Calculated properties

Q: What does PBEsol give for PtAgF6 in P-31c?
A: The elastic constant C33 is 51.96 GPa, the elastic constant C44 is 6.29 GPa and the Poisson's ratio (Hill average) is 0.396.

Q: What does PBEsol give for Y3AgCu2 in P4/mmm?
A: The elastic constant C33 is 117.4 GPa, the elastic constant C44 is 38.25 GPa, the Poisson's ratio (Hill average) is 0.303, the longitudinal speed of sound in a polycrystal is 4.306 km/s, the transverse speed of sound in a polycrystal is 2.288 km/s and the elastic Debye temperature is 275.7 K.

Q: What does BEEF-vdW give for Zr2PS2 in R-3m?
A: The elastic constant C33 is 29.50 GPa, the elastic constant C44 is 5.42 GPa and the Poisson's ratio (Hill average) is 0.264.

Task: estimate the PBEsol result for BaSrSnGeN4 in I-4.
Answer: elastic constant C33 90.70 GPa, elastic constant C44 49.91 GPa, highest zone-centre vibration of the computed cell 704.6 cm⁻¹, energy of mixing from BaSrSn2N4 and BaSrGe2N4 in the I-4 structure 16.25 meV/atom, Poisson's ratio (Hill average) 0.322 and longitudinal speed of sound in a polycrystal 4.992 km/s

Q: What does PBEsol give for Hf4Ru3Ir in I4/mmm?
A: The elastic constant C33 is 316.3 GPa, the elastic constant C44 is 83.67 GPa, the Poisson's ratio (Hill average) is 0.350, the longitudinal speed of sound in a polycrystal is 4.536 km/s, the transverse speed of sound in a polycrystal is 2.181 km/s and the elastic Debye temperature is 285.9 K.

Q: What does rVV10 give for IrNi3Se8 in P-3m1?
A: The elastic constant C33 is 65.27 GPa, the elastic constant C44 is 13.61 GPa and the Poisson's ratio (Hill average) is 0.314.

Q: What does PBEsol give for Ba8Ir4Al3Ga in R3m?
A: The elastic constant C33 is 17.93 GPa, the elastic constant C44 is 2.07 GPa, the highest zone-centre vibration of the computed cell is 311.0 cm⁻¹, the energy of mixing from Ba2IrAl and Ba2IrGa in the R3m structure is -0.524 meV/atom, the Poisson's ratio (Hill average) is 0.407 and the longitudinal speed of sound in a polycrystal is 1.974 km/s.

Task: estimate the PBEsol result for RhCo2Al4 in R-3m.
Answer: elastic constant C33 281.5 GPa, elastic constant C44 78.66 GPa, Poisson's ratio (Hill average) 0.264, longitudinal speed of sound in a polycrystal 6.903 km/s, transverse speed of sound in a polycrystal 3.908 km/s and elastic Debye temperature 547.0 K